Simulation summary

compound; space group; functional; result
LaMnO3; C2/c; r2SCAN+U; "electrons per atom (filled shells, O 2p) 4.9; band centre from the Fermi level (filled shells, O 2p) -4.26 eV"
C₁₀H₈Cl₂F₄Hg₂O₂; P1̄, no. 2; r2SCAN+rVV10; "electrons per atom (filled shells, Hg 5d) 9.8; band centre from the valence band top (filled shells, Hg 5d) -5.39 eV; electrons per atom (filled shells, H 1s) 0.7; band centre from the valence band top (filled shells, H 1s) -4.49 eV; electrons per atom (filled shells, C 2p) 2.6; band centre from the valence band top (filled shells, C 2p) -4.69 eV"
Cs₂TiF₅; Pmmm, no. 47; r2SCAN+U; "electrons per atom (filled shells, Cs 5p) 6.0; band centre from the valence band top (filled shells, Cs 5p) -8.72 eV; electrons per atom (filled shells, Ti 3d) 2.0; band centre from the valence band top (filled shells, Ti 3d) -3.53 eV; electrons per atom (filled shells, F 2p) 5.7; band centre from the valence band top (filled shells, F 2p) -5.35 eV"
Pd₄AuIn₃; P4/mmm, no. 123; r²SCAN; "electrons per atom (filled shells, Pd 4d) 9.4; band centre from the Fermi level (filled shells, Pd 4d) -3.13 eV; electrons per atom (filled shells, Au 5d) 9.7; band centre from the Fermi level (filled shells, Au 5d) -4.40 eV; electrons per atom (filled shells, In 5s) 1.0; band centre from the Fermi level (filled shells, In 5s) -6.64 eV"
Rb6Te2O9; C2/c; r²SCAN; "electrons per atom (filled shells, O 2p) 5.1; band centre from the valence band top (filled shells, O 2p) -2.52 eV"
C₆H₈Cl₂N₄S₂; P2₁/c, no. 14; r2SCAN+rVV10; "electrons per atom (filled shells, S 3p) 3.7; band centre from the valence band top (filled shells, S 3p) -4.42 eV; electrons per atom (filled shells, Cl 3p) 5.7; band centre from the valence band top (filled shells, Cl 3p) -1.71 eV"
PrMgPt; P6̄2m, no. 189; r²SCAN; "electrons per atom (filled shells, Pr 5d) 2.4; band centre from the Fermi level (filled shells, Pr 5d) -2.39 eV; electrons per atom (filled shells, Pt 5d) 9.2; band centre from the Fermi level (filled shells, Pt 5d) -3.42 eV"
Hf₆In₅Sb; Cmmm, no. 65; r²SCAN; "electrons per atom (filled shells, Hf 5d) 3.1; band centre from the Fermi level (filled shells, Hf 5d) -1.92 eV; electrons per atom (filled shells, In 5s) 1.0; band centre from the Fermi level (filled shells, In 5s) -6.38 eV; electrons per atom (filled shells, In 5p) 2.3; band centre from the Fermi level (filled shells, In 5p) -3.29 eV"
Ba₆BiP₂I₃; C2/m, no. 12; r2SCAN+rVV10; "electrons per atom (filled shells, P 3p) 5.0; band centre from the valence band top (filled shells, P 3p) -0.97 eV; electrons per atom (filled shells, I 5p) 5.7; band centre from the valence band top (filled shells, I 5p) -4.07 eV"
Ca₂Ni₃Ga₉; C2/c, no. 15; r²SCAN; "electrons per atom (filled shells, Ni 3d) 8.9; band centre from the Fermi level (filled shells, Ni 3d) -2.28 eV; electrons per atom (filled shells, Ga 4s) 1.1; band centre from the Fermi level (filled shells, Ga 4s) -6.59 eV; electrons per atom (filled shells, Ga 4p) 2.3; band centre from the Fermi level (filled shells, Ga 4p) -3.79 eV"
LaIr₂GeP; P4/nmm, no. 129; r²SCAN; "electrons per atom (filled shells, Ge 4s) 1.3; band centre from the Fermi level (filled shells, Ge 4s) -9.35 eV; electrons per atom (filled shells, Ge 4p) 2.7; band centre from the Fermi level (filled shells, Ge 4p) -4.00 eV; electrons per atom (filled shells, P 3p) 3.4; band centre from the Fermi level (filled shells, P 3p) -5.45 eV"
Rb₂CoAgH₆; P3̄m1, no. 164; r²SCAN; "electrons per atom (filled shells, H 1s) 1.3; band centre from the valence band top (filled shells, H 1s) -3.09 eV"
HfNb₂Al₄; I4/mmm, no. 139; r²SCAN; "electrons per atom (filled shells, Hf 5d) 3.0; band centre from the Fermi level (filled shells, Hf 5d) -1.94 eV; electrons per atom (filled shells, Nb 4d) 4.5; band centre from the Fermi level (filled shells, Nb 4d) -2.23 eV; electrons per atom (filled shells, Al 3p) 2.2; band centre from the Fermi level (filled shells, Al 3p) -3.17 eV"
C₃₂H₃₀Ag₂N₄O₈; P1̄, no. 2; r2SCAN+rVV10; "electrons per atom (filled shells, N 2p) 3.4; band centre from the valence band top (filled shells, N 2p) -5.10 eV; electrons per atom (filled shells, H 1s) 0.6; band centre from the valence band top (filled shells, H 1s) -6.57 eV"
Cu₂(NO₃)₄·5H₂O; C2/c, no. 15; r2SCAN+U+rVV10; "electrons per atom (filled shells, Cu 3d) 9.2; band centre from the valence band top (filled shells, Cu 3d) -3.22 eV; electrons per atom (filled shells, N 2p) 1.8; band centre from the valence band top (filled shells, N 2p) -7.98 eV; electrons per atom (filled shells, H 1s) 0.4; band centre from the valence band top (filled shells, H 1s) -7.38 eV"
Ti11Pt4Zn9; Cmmm; r²SCAN; "electrons per atom (filled shells, Ti 3d) 3.1; band centre from the Fermi level (filled shells, Ti 3d) -1.79 eV; electrons per atom (filled shells, Pt 5d) 8.9; band centre from the Fermi level (filled shells, Pt 5d) -4.50 eV; electrons per atom (filled shells, Zn 3d) 9.9; band centre from the Fermi level (filled shells, Zn 3d) -7.34 eV"
Y7Au2Se2; Imm2; r²SCAN; "electrons per atom (filled shells, Y 4d) 2.1; band centre from the Fermi level (filled shells, Y 4d) -1.99 eV; electrons per atom (filled shells, Au 5d) 9.5; band centre from the Fermi level (filled shells, Au 5d) -5.27 eV; electrons per atom (filled shells, Se 4p) 4.7; band centre from the Fermi level (filled shells, Se 4p) -4.80 eV"
Sr₂Ni₃AgSb₄; P4̄m2, no. 115; r²SCAN; "electrons per atom (filled shells, Ni 3d) 9.0; band centre from the Fermi level (filled shells, Ni 3d) -1.69 eV; electrons per atom (filled shells, Ag 4d) 9.8; band centre from the Fermi level (filled shells, Ag 4d) -5.38 eV; electrons per atom (filled shells, Sb 5s) 1.7; band centre from the Fermi level (filled shells, Sb 5s) -9.72 eV"
Ta₂OTe₄Br₁₀; P1̄, no. 2; r2SCAN+rVV10; "electrons per atom (filled shells, Te 5p) 3.6; band centre from the valence band top (filled shells, Te 5p) -2.32 eV; electrons per atom (filled shells, Br 4p) 5.3; band centre from the valence band top (filled shells, Br 4p) -1.83 eV"
Pt5Ge; C2/m; r²SCAN; "electrons per atom (filled shells, Pt 5d) 9.0; band centre from the Fermi level (filled shells, Pt 5d) -3.37 eV; electrons per atom (filled shells, Ge 4s) 1.5; band centre from the Fermi level (filled shells, Ge 4s) -9.36 eV; electrons per atom (filled shells, Ge 4p) 2.7; band centre from the Fermi level (filled shells, Ge 4p) -5.20 eV"
Pu₂Rh₃Ga; R3̄m, no. 166; r²SCAN; "electrons per atom (filled shells, Ga 4s) 1.0; band centre from the Fermi level (filled shells, Ga 4s) -7.44 eV; electrons per atom (filled shells, Ga 4p) 2.0; band centre from the Fermi level (filled shells, Ga 4p) -3.15 eV"
LaAlSn; P-6m2; r²SCAN; "electrons per atom (filled shells, Sn 5s) 1.2; band centre from the Fermi level (filled shells, Sn 5s) -8.46 eV; electrons per atom (filled shells, Sn 5p) 2.8; band centre from the Fermi level (filled shells, Sn 5p) -3.06 eV"
BaPt3Si; P4mm; r²SCAN; "electrons per atom (filled shells, Ba 5p) 6.0; band centre from the Fermi level (filled shells, Ba 5p) -12.99 eV; electrons per atom (filled shells, Pt 5d) 9.1; band centre from the Fermi level (filled shells, Pt 5d) -3.41 eV; electrons per atom (filled shells, Si 3p) 2.9; band centre from the Fermi level (filled shells, Si 3p) -4.52 eV"
AgCuTiTe₃; C2/m, no. 12; r2SCAN+rVV10; "electrons per atom (filled shells, Ag 4d) 9.8; band centre from the valence band top (filled shells, Ag 4d) -4.79 eV; electrons per atom (filled shells, Cu 3d) 9.8; band centre from the valence band top (filled shells, Cu 3d) -2.95 eV; electrons per atom (filled shells, Ti 3d) 2.8; band centre from the valence band top (filled shells, Ti 3d) -2.18 eV"
CuAu₂ZnAl; P2₁/m, no. 11; r²SCAN; "electrons per atom (filled shells, Cu 3d) 9.8; band centre from the Fermi level (filled shells, Cu 3d) -3.21 eV; electrons per atom (filled shells, Au 5d) 9.7; band centre from the Fermi level (filled shells, Au 5d) -5.66 eV; electrons per atom (filled shells, Zn 3d) 10; band centre from the Fermi level (filled shells, Zn 3d) -7.96 eV"
KLi₂AcCl₆; R3, no. 146; r2SCAN+rVV10; "electrons per atom (filled shells, K 3p) 6.0; band centre from the valence band top (filled shells, K 3p) -11.08 eV; electrons per atom (filled shells, Ac 6d) 1.5; electrons per atom (filled shells, Ac 5f) 0.4; band centre from the valence band top (filled shells, Ac 5f) -1.33 eV; electrons per atom (filled shells, Cl 3p) 5.6"
ZrPdGa₅; P4/mmm, no. 123; r²SCAN; "electrons per atom (filled shells, Zr 4d) 3.3; band centre from the Fermi level (filled shells, Zr 4d) -3.00 eV; electrons per atom (filled shells, Pd 4d) 9.2; band centre from the Fermi level (filled shells, Pd 4d) -4.65 eV; electrons per atom (filled shells, Ga 4s) 1.1; band centre from the Fermi level (filled shells, Ga 4s) -7.00 eV"
Sr₃TeO₄I₂; Amm2, no. 38; r²SCAN; "electrons per atom (filled shells, O 2p) 5.2; band centre from the valence band top (filled shells, O 2p) -1.91 eV"
Nb₁₅Ru; Pm3̄m, no. 221; r²SCAN; "electrons per atom (filled shells, Nb 4d) 4.2; band centre from the Fermi level (filled shells, Nb 4d) -1.71 eV; electrons per atom (filled shells, Ru 4d) 7.2; band centre from the Fermi level (filled shells, Ru 4d) -2.59 eV"
La₂YFe₉; R3̄m, no. 166; r²SCAN; "electrons per atom (filled shells, La 5d) 2.8; band centre from the Fermi level (filled shells, La 5d) -2.16 eV; electrons per atom (filled shells, La 4f) 0.2; band centre from the Fermi level (filled shells, La 4f) -1.49 eV; electrons per atom (filled shells, Y 4d) 2.2; band centre from the Fermi level (filled shells, Y 4d) -2.43 eV"
La₃IrAg; Pnma, no. 62; r²SCAN; "electrons per atom (filled shells, La 5d) 2.2; band centre from the Fermi level (filled shells, La 5d) -1.92 eV; electrons per atom (filled shells, La 4f) 0.2; band centre from the Fermi level (filled shells, La 4f) -2.13 eV; electrons per atom (filled shells, Ir 5d) 7.9; band centre from the Fermi level (filled shells, Ir 5d) -2.93 eV"
PaHIBr; R3m, no. 160; r2SCAN+rVV10; "electrons per atom (filled shells, Pa 6d) 2.3; band centre from the Fermi level (filled shells, Pa 6d) -5.01 eV; electrons per atom (filled shells, Pa 5f) 2.0; band centre from the Fermi level (filled shells, Pa 5f) -1.02 eV; electrons per atom (filled shells, H 1s) 1.0; band centre from the Fermi level (filled shells, H 1s) -5.37 eV"